formula, space group, method, magnetization M [μ_B/atom]
AsAuSi, "R3m, no. 160", HSE06+D3, 0.00